{"formula": "orthorhombic lanthanum dititanate", "sg": "No. 36", "xc": "HSE06", "electronic contribution to the dielectric constant": 4.71, "n": 2.17, "optical anisotropy Δn": 0.075, "sub-bandgap reflectance": 0.136, "αe [Å³ per formula unit]": 18.4}
{"formula": "Ba2InGaS5", "sg": "No. 36", "xc": "r2SCAN+rVV10 and r2SCAN", "remark": "signs depend on the cell's orientation", "piezoelectric stress coefficient e15 [C m⁻²]": -0.12, "piezoelectric stress coefficient e24 [C m⁻²]": 0.03, "piezoelectric stress coefficient e31 [C m⁻²]": -0.19, "piezoelectric stress coefficient e32 [C m⁻²]": 0.43, "piezoelectric stress coefficient e33 [C m⁻²]": -0.22}
{"formula": "HgCdS2", "sg": "R3m", "xc": "r2SCAN+rVV10", "average frequency weighted by the Hg partial VDOS [cm^-1]": 56, "average frequency weighted by the Cd partial VDOS [cm^-1]": 98, "average frequency weighted by the S partial VDOS [cm^-1]": 243}
{"formula": "Sm2SCl4", "sg": "No. 15", "xc": "r2SCAN", "average on-site force constant of Sm [N/m]": 129, "average on-site force constant of S [N/m]": 126, "average on-site force constant of Cl [N/m]": 65}
{"formula": "Sc3Ir4Sn", "sg": "No. 166", "xc": "r2SCAN", "V/N [Å3/atom]": 16.6}
{"formula": "matlockite-type neodymium oxychloride", "case": "n-type carriers", "xc": "r2SCAN + spin-orbit coupling", "Seebeck coefficient (1e+18 cm⁻³ doping, 300 K) [μV K⁻¹]": -410, "Seebeck coefficient (1e+19 cm⁻³ doping, 300 K) [μV K⁻¹]": -219, "Seebeck coefficient (1e+20 cm⁻³ doping, 300 K) [μV K⁻¹]": -71}
{"formula": "AgAl(SO4)2", "sg": "C2/m", "case": "holes", "xc": "HSE06 + spin-orbit coupling", "largest ratio of power factor to scattering time at room temperature [×10¹⁰ W/(m K² s)]": 13, "largest ratio of power factor to scattering time at 600 K [×10¹⁰ W/(m K² s)]": 12, "largest ratio of power factor to scattering time at 900 K [×10¹⁰ W/(m K² s)]": 11}
{"formula": "CaBi(BO3)2", "sg": "No. 148", "case": "T/K = 300", "xc": "r2SCAN", "a-axis lattice thermal conductivity [W m⁻¹ K⁻¹]": 4.1, "κ_lat (b axis) [W m⁻¹ K⁻¹]": 4.1, "lattice part of the thermal conductivity along c [W m⁻¹ K⁻¹]": 3.0}